DFT results

crystal & space group & functional & Hill-averaged shear modulus G$_H$ [GPa] & modulus of elasticity (Hill average) [GPa] & elastic stiffness coefficient c$_{11}$ [GPa] & elastic stiffness coefficient c$_{12}$ [GPa] & elastic stiffness coefficient c$_{44}$ [GPa] & ν$_{VRH}$ \\
\hline
Mg$_6$GeO$_8$ & Fm-3m & rigid-ion Morse (force field) & 86.12 & 216.2 & 242.8 & 99.43 & 97.33 & 0.255 \\